Computed values

* Na5HCl2F2 (space group C2/m, no. 12): SevenNet-0+D3(BJ) (machine-learned potential) bulk elastic modulus 28 GPa
* Li9SbAs2 (space group Immm, no. 71): DFT-PBEsol bulk elastic modulus 37 GPa
* Co3Pt5 (space group P4/mmm): DFT-PBEsol bulk elastic modulus 261 GPa
* Ba2CuZn7 (space group P-4m2, no. 115): PET-MAD-S 1.6 (machine-learned potential) (remark: doubtful: it relaxed to a cell whose proportions differ from the given one's by over 8%) bulk elastic modulus 45 GPa
* Rh3Pt (space group I4/mmm, no. 139): DFT-r2SCAN bulk elastic modulus 281 GPa
* Hf3Pt2Se10 (space group C2/m, no. 12): PET-MAD-S 1.6+D3(BJ) (machine-learned potential) bulk elastic modulus 31 GPa
* InGaSb2 (space group Pmc21): DFT-PBEsol bulk elastic modulus 46 GPa
* Ta4MoCr (space group P4/mmm, no. 123): DFT-PBEsol bulk elastic modulus 226 GPa